Na3In3SeS5 (P31m) by SOGGA11 => E_f -0.80 eV/atom
Li4Ge4As3P (R3m) by PET-OMat-S (machine-learned potential) => C44 16.68 GPa, highest Γ-point phonon frequency of the simulation cell 309.7 cm-1, Voigt-Reuss-Hill Poisson ratio ν_VRH 0.221, longitudinal sound velocity v_l (polycrystalline) 3.991 km s⁻¹, polycrystalline shear wave velocity 2.388 km s⁻¹, Debye temperature from elastic constants 289.9 K
ordered MgZr0.5Ti0.5 (P4mm) by HSE06 => electronic density of states near the Fermi level (within about 0.2 eV) 0.357 states/eV per atom, average electron speed at the Fermi level 4.682 10⁵ m/s
NiPd4Bi (C2/m) by PBEsol => average volume per atom 15.4 Å3/atom
ScNi4Cu (F-43m) by HSE06 => average volume per atom 12.3 Å3/atom
FeAsO4 (I41md) by PBEsol (remark: without LO-TO splitting) => highest optical phonon frequency at Γ 786 cm-1
Sr2MgAg (P4mm) by OFR2 => electronic density of states near the Fermi level (within about 0.2 eV) 0.558 states/eV per atom, average electron speed at the Fermi level 4.790 10⁵ m/s
Ti2Mo2Cu (I4/mmm) by PBEsol => C33 240.7 GPa, C44 74.40 GPa, polarization-averaged intraband plasma energy 4.417 eV, free-carrier plasma energy in the ab plane 4.926 eV, direction-averaged ρλ 9.033 10⁻¹⁶ Ω m², product of resistivity and electron mean free path in the ab plane 7.351 10⁻¹⁶ Ω m²
zircon-type ScPO4 (I4_1/amd) by r2SCAN (remark: without LO-TO splitting) => highest optical phonon frequency at Γ 1081 cm-1
Cr2CP2 (C2/m), on the lattice of V2CP2 by rVV10 => lowest Γ-point phonon frequency excluding acoustic modes (imaginary reported as negative) 98.23 cm-1
ordered Cs0.5Rb0.5CdP (P4mm), biaxially strained by +1.6% in the (001) plane by PET-MAD-S 1.6+D3(BJ) (machine-learned potential) => average volume per atom 28.4 Å3/atom
NaRhS2 (R-3m) by r2SCAN => average volume per atom 17.6 Å3/atom
Mg6S2Te3Se (P1) by r2SCAN => lowest Γ-point phonon frequency excluding acoustic modes (imaginary reported as negative) 49.83 cm-1
NbIn3 (I4/mmm) by PET-OMat-S (machine-learned potential) => C44 38.23 GPa, Voigt-Reuss-Hill Poisson ratio ν_VRH 0.298, longitudinal sound velocity v_l (polycrystalline) 4.094 km s⁻¹, polycrystalline shear wave velocity 2.196 km s⁻¹, Debye temperature from elastic constants 262.9 K
delafossite CuScO2 (R-3m) by r2SCAN => E_f -2.62 eV/atom
La3Zn2Si (Cmmm) by HSE06 => electronic density of states near the Fermi level (within about 0.2 eV) 0.625 states/eV per atom
TiHfWC3 (Imm2) by HSE06 => E_f -0.67 eV/atom
ordered Al0.5Ga1.5NAs (P3m1) by PBEsol (remark: without LO-TO splitting) => highest optical phonon frequency at Γ 602 cm-1
Ta5NbN6 (P-6) by HSE06 => calculated energy band gap 0.00 eV
Zn2Cd3In2S8 (F222) by PBEsol+D3 (remark: doubtful: it includes the strain energy of another functional's geometry) => E_f -0.70 eV/atom
Zr2Pd3Ag (P4mm) by r2SCAN => c-axis resistivity–mean free path product 26.76 10⁻¹⁶ Ω m²
CaMgAu2Al (I-4m2) by PBEsol+D3 => E_f -0.65 eV/atom
Li6YLuP4 (C2/m) by PET-OMAD-S (machine-learned potential) => G_Hill 50.19 GPa, Young's modulus (Voigt–Reuss–Hill average) 118.5 GPa, Voigt-Reuss-Hill Poisson ratio ν_VRH 0.180, longitudinal sound velocity v_l (polycrystalline) 5.769 km s⁻¹, polycrystalline shear wave velocity 3.603 km s⁻¹, Debye temperature from elastic constants 475.3 K
In4GeSb2S (I-42m) by LDA => average volume per atom 29.7 Å3/atom
K3ZnF6 (P-1), biaxially strained by -1.5% in the (001) plane by PET-MAD-S 1.6 (machine-learned potential) => average volume per atom 16.0 Å3/atom
ordered Mg0.25Cd0.75O (P-43m), uniaxially strained by +1.5% along [110] by LDA => calculated energy band gap 0.40 eV
Sr2IrGe (Amm2) by rev-vdW-DF2 => average volume per atom 28.2 Å3/atom
NaIrF6 (R-3), uniaxially strained by +1.5% along [1-100] by r2SCAN (remark: doubtful: two programs disagree under PBEsol) => average volume per atom 14.6 Å3/atom
Y2CoRu3P4 (C222) by r2SCAN => average volume per atom 15.1 Å3/atom
MgH2CdO2Cl2 (P3m1) by PBEsol => lowest Γ-point phonon frequency excluding acoustic modes (imaginary reported as negative) 31.33 cm-1, direction-averaged optical dielectric constant 3.353, n_avg (long-wavelength limit, mean over directions) 1.831, birefringence (n_e − n_o) -0.058
MoTaNb2C2 (P3m1) by PBEsol => lowest Γ-point phonon frequency excluding acoustic modes (imaginary reported as negative) 79.68 cm-1, phonon-limited basal-plane resistivity at 300 K 22.74 μΩ cm, phonon-limited resistivity along the c axis at 300 K 21.76 μΩ cm, λ_ep 0.345, electronic mean free path at T = 300 K 8.037 nm
NiPtB2 (I-4m2), under 4.5 GPa pressure by PBEsol => average volume per atom 12.0 Å3/atom